DFT results

trigonal ordered Mg$_{0.5}$Hg$_{0.5}$Se$_{0.5}$Te$_{0.5}$ [P3m1, no. 156] / PET-MAD-S 1.6 (machine-learned potential) / B$_0$ 40 GPa
HfMoN [Pm] / PBEsol / E$_f$ -0.98 eV per atom